{"formula": "scheelite SrWO4", "case": "uniaxial strain ∥ [001]: +3.6%, transverse dimensions constant", "xc": "PBEsol", "directionally averaged hole effective mass (harmonic mean) [m0]": 2.500, "strain energy [meV atom⁻¹]": 5.058, "uniaxial tensile stress (negative in compression) [GPa]": 3.367}
{"formula": "Al4AsSb3", "sg": "R3m", "case": "+1% biaxial strain in the (0001) plane", "xc": "PBEsol", "directionally averaged hole effective mass (harmonic mean) [m0]": 0.178, "strain energy [meV atom⁻¹]": 2.033, "average in-plane normal stress (+ tensile, − compressive) [GPa]": 1.169}
{"formula": "AsNbO4", "sg": "Pnna, orthorhombic", "xc": "r2SCAN", "remark": "doubtful", "directionally averaged hole effective mass (harmonic mean) [m0]": 3.158}
{"formula": "InBN2", "sg": "R3m, rhombohedral", "xc": "PBEsol", "directionally averaged hole effective mass (harmonic mean) [m0]": 0.334}
{"formula": "gaspéite (NiCO3)", "case": "-1% axial strain in the [11-20] direction", "xc": "PBEsol", "remark": "doubtful", "directionally averaged hole effective mass (harmonic mean) [m0]": 3.043}
{"formula": "Na2AgInF6", "sg": "Fm-3m, cubic", "xc": "r2SCAN", "remark": "doubtful", "directionally averaged hole effective mass (harmonic mean) [m0]": 2.070}
{"formula": "Ge5Si9", "sg": "C2, monoclinic", "case": "under biaxial strain of +1.6% in the (001) plane, other dimensions fixed", "xc": "r2SCAN", "directionally averaged hole effective mass (harmonic mean) [m0]": 0.182, "strain energy [meV atom⁻¹]": 7.141, "average in-plane normal stress (+ tensile, − compressive) [GPa]": 3.296}
{"formula": "Ge2Sb2S2Te3", "sg": "Cm", "xc": "PBE", "remark": "doubtful", "directionally averaged hole effective mass (harmonic mean) [m0]": 0.215}
{"formula": "MgZnSn2O6", "sg": "R3, rhombohedral", "case": "at the lattice parameters of CdZnSn2O6", "xc": "PBE+D3", "remark": "doubtful", "directionally averaged hole effective mass (harmonic mean) [m0]": 2.695}
{"formula": "Sc2InAlN4", "sg": "Pmmm", "xc": "AM05", "directionally averaged hole effective mass (harmonic mean) [m0]": 0.335}
{"formula": "Cu2AlGaO4", "sg": "P-3m1", "xc": "r2SCAN", "remark": "doubtful", "directionally averaged hole effective mass (harmonic mean) [m0]": 4.178}
{"formula": "PbMgSeTe", "sg": "P3m1", "case": "at 4.5 GPa", "xc": "revTPSS", "directionally averaged hole effective mass (harmonic mean) [m0]": 0.416}
{"formula": "PbSrTi2O6", "sg": "P4mm", "case": "+3% uniaxial strain along [110], other dimensions held", "xc": "WC", "directionally averaged hole effective mass (harmonic mean) [m0]": 1.520, "strain energy [meV atom⁻¹]": 10.52, "uniaxial tensile stress (negative in compression) [GPa]": 9.031}
{"formula": "Hf2ZrSe6", "case": "2D slab, under an in-plane biaxial strain of +1.5%", "xc": "PBE", "directionally averaged hole effective mass (harmonic mean) [m0]": 0.161}
{"formula": "W3MoO12", "sg": "Cm, monoclinic", "xc": "r2SCAN", "remark": "doubtful", "directionally averaged hole effective mass (harmonic mean) [m0]": 1.688}
{"formula": "ZnPtF6", "sg": "R-3", "case": "-0.5% uniaxial strain along [11-20]", "xc": "PBEsol", "remark": "doubtful", "directionally averaged hole effective mass (harmonic mean) [m0]": 3.197}